DFT results

HSE06 run on O6OsRa2Y (Fm-3m), Ba_Ra center, sublattice concentration 1/8 (remark: not the ground state; doubtful: it includes the strain energy of another functional's geometry) finished: substitutional energy = -0.40 eV
TPSS run on NiTaV2 (Ama2) finished: density of states N(E) averaged over approximately EF ± 0.4 eV = 1.271 states/eV per atom
PBEsol+DMFT run on Co2Ir3Ru2 (C2/m), (100) face, t_film = 13.0 Å finished: maximum PM-phase persistent d-shell moment = 1.144 μB, maximum equal-time d-shell moment = 1.770 μB, m*/m_band = 1.764
HSE06 run on CaYCu2Ge2 (P-3m1), (11-20) surface, 6.3 Å film finished: workfunction = 4.13 eV
HSE06 run on Ag8MgSn2 (C2/m), (110) face, t_film = 7.9 Å (remark: doubtful: it includes the strain energy of another functional's geometry) finished: surface energy = 0.88 J/m²
r2SCAN run on PdSi2Ti2 (P4/mbm), Pd_Ti^{0} center, simulation box of 30 atoms (remark: doubtful: the average over energy may be far from the value at the Fermi level itself, and can even change the other way) finished: density of states N(E) averaged over approximately EF ± 0.4 eV = 0.551 states/eV per atom
LDA run on N2ScY (I41/amd), (110) face, t_film = 16.6 Å (remark: doubtful: it includes the strain energy of another functional's geometry) finished: surface energy = 2.42 J/m²
PBEsol run on SnTi3 (Pm-3m), In_Sn center, sublattice concentration 1/8 finished: substitutional energy = 0.62 eV
HSE06 run on Sc10In3Te3 (P-62m), Al substituting for In, 1 in 6 finished: substitutional energy = 0.10 eV
HSE06 run on Mg4NiCu (P4/mcc), (101) surface, 6.0 Å film finished: density of states N(E) averaged over approximately EF ± 0.2 eV = 0.398 states/eV per atom
PBEsol run on Cl4Cs2I2Mo (I4/mmm), V_Cl^{0} center, simulation box of 36 atoms finished: density of states N(E) averaged over approximately EF ± 0.4 eV = 0.379 states/eV per atom, degree of spin polarisation around EF = 95.90 %, net spin magnetisation per cell = 9 μB, maximum local spin moment = 1.684 μB
optB88-vdW run on ordered Si0.5Sn0.5 (P1), N_Sn center (next to 2 Si and 2 Sn), sublattice concentration 1/16 finished: density of states N(E) averaged over approximately EF ± 0.4 eV = 0.184 states/eV per atom